With PET-OMAD-S (machine-learned potential), we obtain for monoclinic ordered Ta$_{0.25}$Nb$_{0.75}$P (C2) (+1% uniaxial strain along [100]) a volume of 15.6 Å³/atom. Calculations on orthorhombic ordered In$_{0.25}$Al$_{0.75}$Sb$_{0.5}$As$_{0.5}$ (Amm2) with MACE-MPA-0 (machine-learned potential) yield a bulk modulus of 54 GPa. Calculations on Ag5CdAl2 (Pmm2) with DFT (PBEsol) yield a volume of 16.6 Å³/atom. With SevenNet-0 (machine-learned potential), we obtain for orthorhombic CdBe$_3$S$_2$Te$_2$ (Cmm2) a shear modulus (Hill average) of 21.41 GPa, a Young's modulus (Hill average) of 56.95 GPa, a Poisson's ratio (Hill average) of 0.330, a longitudinal speed of sound in a polycrystal of 4.329 km/s, a transverse speed of sound in a polycrystal of 2.182 km/s and an elastic Debye temperature of 263.3 K. With DFT (PBE), we obtain for SrAl2HfO6 (P4/mmm) a lowest optical phonon at the zone centre (negative if imaginary) of -212.7 cm⁻¹. With DFT-LDA, we obtain for SrO2 (Cmcm) (remark: doubtful: it includes the strain energy of another functional's geometry) an energy relative to the I4/mmm structure of 56.83 meV/atom. With PET-OMat-S+D3(BJ) (machine-learned potential), we obtain for cubic K$_2$SnBr$_6$ (Fm$\bar{3}$m) a shear modulus (Hill average) of 7.20 GPa, a Young's modulus (Hill average) of 18.66 GPa, an elastic constant C11 of 21.30 GPa, an elastic constant C12 of 12.24 GPa, an elastic constant C44 of 9.81 GPa and a Poisson's ratio (Hill average) of 0.296. Calculations on tetragonal InLi$_3$H$_8$N$_4$ (I$\bar{4}$) with vdW-DF-C09 (remark: doubtful: it includes the strain energy of another functional's geometry) yield a formation energy of -0.48 eV/atom. With DFT (PBEsol), we obtain for Al3GaO6 (R-3) (-2% biaxial strain in the (0001) plane) an electron effective mass of 0.41 m_e. Calculations on cubic SnSi$_2$ (Fm$\bar{3}$m) with PET-OMAD-S (machine-learned potential) yield a volume of 22.4 Å³/atom. With DFT (PBEsol), we obtain for a sheet of SnO (-1% uniaxial strain along a shortest lattice vector) an energy relative to the unstrained cell of -0.064 meV/atom and a uniaxial stress, positive in tension of 0.061 N/m. With DFT-LDA, we obtain for delta-GaSe (P6$_3$mc) (+1% uniaxial strain along [11-20]) an electron effective mass of 0.10 m_e. When unstrained GaSe (phase not stated) is measured, the electron mass is 0.3 m_e (along c, direct-gap conduction band minimum).